DFT results

We ran r2SCAN meta-GGA on AlBa5 (C2/m) and found that its bulk modulus is 10 GPa. When In2Pt9Ti (P4/mmm) is calculated with r2SCAN meta-GGA, the volume is 15.8 Å³ per atom. We ran r2SCAN+rVV10 on YDy3Tl4S8 (R-3m) and found that its nearest neighbours (Dy–S) is 2.74 Å, its nearest neighbours (Y–S) is 2.75 Å and its nearest neighbours (Tl–S) is 3.21 Å. When CuBiCaS3 (P2_1/m) is calculated with r2SCAN meta-GGA, the electron mass (along b) is 0.29 m_e, the electron mass (at 8° from the normal to the bc plane) is 1.3 m_e and the electron mass (at 8° from c) is 3.3 m_e. When RbGaH2 (Pnma) is calculated with r2SCAN meta-GGA, the formation energy is -0.31 eV per atom. We ran r2SCAN meta-GGA on CoHC5O4 (C2/m) and found that its density is 2.80 g/cm³. We ran r2SCAN meta-GGA on Pt6Y2P (R-3m) and found that its mean interband ε2 from 800 to 2500 nm is 40. We ran r2SCAN shifted to the HSE06 gap on NaZnSiO4H (P2_12_12_1) and found that its refractive index at 589 nm (along a) is 1.59, its refractive index at 589 nm (along b) is 1.61 and its refractive index at 589 nm (along c) is 1.60. We ran r2SCAN+rVV10 on CaSrPo2 (R-3m) and found that its field gradient Vzz (Sr) is -0.30 ×10²¹ V/m², its field gradient's asymmetry (Sr) is 0.00, its quadrupole coupling size (Sr) is 2.24 MHz, its highest NQR line (Sr) is 0.373 MHz, its field gradient Vzz (Ca) is 0.132 ×10²¹ V/m² and its field gradient's asymmetry (Ca) is 0.00. When In2BiRbBr6 (R3) is calculated with r2SCAN shifted to the HSE06 gap + spin-orbit coupling, the calculated onset above band gap is 0.04 eV, the onset of direct absorption at 10 per μm is 3.28 eV, the direct absorption at 589 nm is 0.00 per μm and the efficiency of an ideal solar cell 0.5 μm thick by direct absorption is 12.7 %. We ran r2SCAN meta-GGA on Rh4SrSi4 (P4_2/nmc) and found that its wavelength (dip in reflectance) is 670 nm and its reflectance (dip in reflectance) is 45 %. When InScCdCl6 (P312) is calculated with r2SCAN+rVV10 shifted to the HSE06 gap, the refractive index at long wavelengths is 1.89, the electronic permittivity is 3.57, the refractive index at 589 nm is 1.96, the birefringence at long wavelengths is 0.005, the birefringence at 589 nm is 0.010 and the Abbe number is 18. We ran r2SCAN meta-GGA on Ru2CrScC (P4/mmm) and found that its interband ε2 (0.5 eV) is 18, its interband ε2 (0.75 eV) is 15, its interband ε2 (1 eV) is 20, its interband ε2 (1.25 eV) is 20, its interband ε2 (1.5 eV) is 38 and its interband ε2 (2 eV) is 25. We ran r2SCAN+rVV10 on KSe2Br4 (P1) and found that its electron effective mass is 2.60 electron masses. We ran r2SCAN meta-GGA on CoBa3C4 (C2/m) and found that its shear modulus is 17.6 GPa, its Young's modulus is 46.5 GPa, its Poisson ratio is 0.32, its density is 5.09 g/cm³, its hydrostatic bulk modulus is 39.3 GPa and its universal anisotropy index is 5.5. When ZnAlON (Pmc21) is calculated with HSE06 hybrid DFT, the calculated least direct gap is 3.88 eV and the calculated band gap with spin-orbit coupling is 3.44 eV. When Cu2LaSrAs2 (P-3m1) is calculated with r2SCAN meta-GGA, the shear modulus is 50.1 GPa, the Young's modulus is 123 GPa, the Poisson ratio is 0.23, the density is 6.36 g/cm³, the hydrostatic bulk modulus is 75.1 GPa and the universal anisotropy index is 0.14. We ran r2SCAN+rVV10 on MnCr2Te6 (C2/m) and found that its formation energy is -0.39 eV per atom. When PuInKCl5 (P-1) is calculated with r2SCAN+rVV10, the electron density of states mass is 11 m_e, the effective density of conduction states at 300 K is 8.7e+20 per cm³, the distance to the next conduction band of its spin is 0.05 eV, the distance to the conduction bottom of the other spin is 1.61 eV, the hole density of states mass is 19 m_e and the effective density of valence states at 300 K is 2.1e+21 per cm³. When Al2Pd9Sr (I4_1/amd) is calculated with r2SCAN meta-GGA, the nearest neighbours (Pd–Al) is 2.57 Å and the nearest neighbours (Sr–Pd) is 3.29 Å. When Ti2Pb2Cs2O7 (P-3m1) is calculated with r2SCAN shifted to the HSE06 gap + spin-orbit coupling, the refractive index at 589 nm (across c) is 2.02 and the refractive index at 589 nm (along c) is 1.91. When PaAcSr2O6 (P2_1/c) is calculated with r2SCAN shifted to the HSE06 gap + spin-orbit coupling, the onset of direct absorption at 1 per μm is 5.61 eV, the calculated onset above band gap is 0.71 eV, the onset of direct absorption at 10 per μm is 6.54 eV, the direct absorption at 589 nm is 0.00 per μm and the efficiency of an ideal solar cell 0.5 μm thick by direct absorption is 0.0 %. When C28H20N6 (P-1) is calculated with HSE06 hybrid DFT, the calculated band gap is 2.51 eV. When VTiCrS4 (Cm) is calculated with r2SCAN meta-GGA, the volume is 17.1 Å³ per atom. When C7H5N5 (P21/m) is calculated with r2SCAN+rVV10, the distance to the next valence band is 0.03 eV. We ran r2SCAN meta-GGA on BaIrP2O8 (C2/m) and found that its shear modulus is 38.4 GPa, its Young's modulus is 98.2 GPa, its Poisson ratio is 0.28, its density is 5.27 g/cm³, its hydrostatic bulk modulus is 63.7 GPa and its universal anisotropy index is 0.85. We ran r2SCAN meta-GGA on PuK3Cs2O6 (C2/m) and found that its nearest neighbours (Pu–O) is 2.01 Å, its nearest neighbours (K–O) is 2.63 Å and its nearest neighbours (Cs–O) is 2.97 Å. We ran r2SCAN meta-GGA on Fr2NaScF6 (Fm-3m) and found that its bulk over shear modulus is 2.21, its longitudinal sound speed is 3.28 km/s, its transverse sound speed is 1.74 km/s, its mean sound speed is 1.95 km/s, its Debye temperature is 221 K and its minimum lattice thermal conductivity is 0.55 W/(m K). When ZrS2 (Fd-3m) is calculated with r2SCAN shifted to the HSE06 gap, the direct absorption at 589 nm is 3.4 per μm and the efficiency of an ideal solar cell 0.5 μm thick by direct absorption is 27.4 %. When Sc4Ni2PdZn (R-3m) is calculated with r2SCAN meta-GGA, the states at the Fermi level is 0.74 per eV per atom. When NbTiMnSe4 (P1) is calculated with r2SCAN meta-GGA, the calculated band gap is 0.00 eV. We ran r2SCAN meta-GGA on SnP3O9 (P-6c2) and found that its hole mass (in the ab plane) is 21 m_e and its hole mass (along c) is 0.61 m_e.